Simulation summary

DFT-r2SCAN gives the C interstitial at the Σ5 (310)[001] symmetric tilt GB of CsCl-structured RuAl (1.18 solute atoms/nm²) (remark: not checked against measurements) a segregation energy from the same sort of site in bulk RuAl (negative if bound) at the most stable site of -0.82 eV.